First-principles data

According to HSEsol, a two-dimensional crystal of NbCo2Te3 (P2_1/m) (1 layer) has a net magnetic moment μ of 0.48 Bohr magnetons per atom. According to PBEsol+DMFT, a neutral arsenic monovacancy (V(As)) in CoNiAs (Pnma) (24-atom cell) has a largest long-lived d-shell local moment in the paramagnetic state of 0.829 μ_B and a highest instantaneous on-site magnetic moment of the d electrons of 1.569 μ_B. At the rVV10 level, S substituting for Se (site 4 of 4) in W3ReSe8 (Imm2) (1 in 16) shows a DOS near EF (about ±0.4 eV) of 0.203 states/eV per atom. At the GGA-PBEsol level, Sc5SbTe4 (001) (I4/m) (8.7 Å film) shows a DOS near EF (about ±0.2 eV) of 0.649 states/eV per atom. According to SOGGA, MgInAsSe (R3m) has a V/N of 27.2 Å3/atom. At the r²SCAN level, the (001) surface of PuSb (Fm-3m) (9.2 Å film) shows a surface energy of 0.51 J m⁻². According to WC, AlBNP (11-20) (P3m1) (6.3 Å film) has a computed VBM–CBM gap of 1.86 eV. At the optB88-vdW level, a neutral iridium monovacancy (V(Ir)) in Hf2IrAl3 (R-3m) (24-atom cell) shows a DOS near EF (about ±0.4 eV) of 0.713 states/eV per atom. According to vdW-DF3-opt2, In5N2P2Sb (100) (I-4m2) (7.8 Å film) (remark: doubtful: it includes the strain energy of another functional's geometry) has a surface energy of 0.61 J m⁻². At the WC level, a neutral Ba vacancy in Ba2CaBiO6 (R-3) (30-atom cell) shows a DOS near EF (about ±0.4 eV) of 0.976 states/eV per atom. According to MACE-MPA-0 (machine-learned potential), Hf2ZrTiN4 (010) (C2/m) (7.9 Å film) has a surface energy of 2.43 J m⁻². According to PBE0, phosphorus replacing nitrogen (P(N)) in MgHfN2 (R-3m) (1 in 14) has a computed widest DOS gap near the Fermi level EF of 2.489 eV and a computed energy gap between occupied and unoccupied states of 2.489 eV. At the HSE12s level, BaAg2SiS2Te2 (100) (C2) (10.7 Å film) shows a computed VBM–CBM gap of 2.27 eV. According to HSE, In substituting for Cd in CdSnZn2Te4 (I-4) (1 in 4) has a computed energy gap between occupied and unoccupied states of 0.000 eV. At the HISS level, iron replacing magnesium (Fe(Mg)) in MgLa2InN (P4/mmm) (1 in 6) shows a DOS near EF (about ±0.4 eV) of 0.262 states/eV per atom, a spin polarisation of the electronic states near the Fermi level of -3.23 %, a net spin magnetization integrated over the cell of 3.648 μ_B and a maximum local spin moment of 3.218 μ_B. According to HSE, the (001) surface of Ta2Mo9 (P-1) (13.6 Å film) has a computed VBM–CBM gap of 0.00 eV. At the r²SCAN level, reidite (ZrSiO4) (I41/a) shows a compression modulus of 247 GPa. In experiments on ZrSiO4 (phase not stated), the bulk modulus is 228 GPa. At the r2SCAN+rVV10 level, Cr2Nb2C3Si (P3m1) shows a DOS near EF (about ±0.4 eV) of 0.427 states/eV per atom, a spin polarisation of the electronic states near the Fermi level of 26.78 % and a maximum local spin moment of 2.165 μ_B. At the r²SCAN level, CdZn2O3 (110) (I4/mmm) (6.7 Å film) shows a surface energy of 0.62 J m⁻². According to GGA-PBEsol, a neutral carbon interstitial defect (C(i)) in ZrCo4Pd (F-43m) (24-atom cell, from the pure elements) has an E_f of 1.36 eV. According to PBEsol0, rhenium replacing lithium (Re(Li)) in alpha-Li2O (3.85% Re) (remark: doubtful) has a computed widest DOS gap near the Fermi level EF of 3.213 eV. Measurements on undoped Li2O (Fm-3m) find a band gap of 8.0 eV (single crystal). According to HSEsol, silver replacing iridium (Ag(Ir)) (site 2 of 3) in La2Ir4NiGe3 (P-4m2) (1 in 12) has a DOS near EF (about ±0.4 eV) of 0.485 states/eV per atom. According to GGA-PBEsol, a neutral La vacancy (14-fold site) in La5Co2Ge (Fmmm) (32-atom cell) has a DOS near EF (about ±0.4 eV) of 0.969 states/eV per atom. At the GGA-PBEsol level, neutral germanium on the gold site (Ge(Au)) (next to 11 Au and 1 Ge) in Au8Ge (I4/mmm) (27-atom cell) shows a DOS near EF (about ±0.4 eV) of 0.344 states/eV per atom. At the r2SCAN+rVV10 level, PtPdSi2 (P2_1/m) shows a computed VBM–CBM gap of 0.00 eV. At the r²SCAN level, CsK2Au2 (100) (Cmc2_1) (7.7 Å film) shows an avg. NN distance rNN of 3.168 Å, a vertical distance between the film's topmost and bottommost nuclei of 7.975 Å and a minimum atomic pair distance r_min of 2.797 Å. At the MEAM (force field) level, Cr8Co (I4/mmm) shows a compression modulus of 188 GPa. At the GGA-PBEsol level, SnSi6C7 (R3) shows a ΔHf of -0.10 eV per atom. At the GGA-PBEsol level, sulfur replacing arsenic (S(As)) (next to 4 Al) in GaAl2AsSb2 (P3m1) (1 in 8) (remark: doubtful) shows a net spin magnetization integrated over the cell of 0.004 μ_B and a maximum local spin moment of 0.000 μ_B. At the LDA level, a neutral palladium monovacancy (V(Pd)) in Ca4PdAu2Ag (R-3m) (32-atom cell, from the pure elements) (remark: doubtful: it includes the strain energy of another functional's geometry) shows an E_f of 1.42 eV. At the r²SCAN level, Ir5Co9 (P3m1) shows a DOS near EF (about ±0.4 eV) of 0.858 states/eV per atom, a spin polarisation of the electronic states near the Fermi level of -37.10 % and a maximum local spin moment of 2.110 μ_B. At the HSE level, a neutral P interstitial in In5GaP4Sb2 (C222) (24-atom cell) shows a computed widest DOS gap near the Fermi level EF of 0.693 eV and a computed energy gap between occupied and unoccupied states of 0.000 eV.